DFT results

crystal & system & theory & remark & common logarithm of the net per-site reaction rate in s⁻¹ at 150 °C, competition from other reactions ignored & common logarithm of the net per-site reaction rate in s⁻¹ at 250 °C, competition from other reactions ignored & common logarithm of the net per-site reaction rate in s⁻¹ at 350 °C, competition from other reactions ignored \\
\hline
amorphous SiO2 with 4.1 OH per 100 Å² of surface & reaction O-H* + HfCp2Cl2 → O-Hf(C5H5)Cl2* + CpH (HfCp2Cl2 = dichlorobis(cyclopentadienyl)hafnium) at a full inhibitor layer of bis(dimethylamino)dimethylsilane (bound by SiMe2(NMe2)2 + H* → SiC4H12N* + C2H7N; 2.1 per nm²), 10 Pa gas pressure, 1.45 nm² cell & transition-state theory on rev-vdW-DF2//r2SCAN+rVV10 & not checked against measurements; one patch of a glass that a learned potential made; the slab has a lower form; with estimated vibrations & -23.1 & -19.3 & -16.7 \\